{"formula": "potassium iodide (KI)", "sg": "Fm3̄m", "xc": "r2SCAN+rVV10", "K_0 [GPa]": 14, "measured": "bulk modulus 11.76 GPa (298 K, compressibility)"}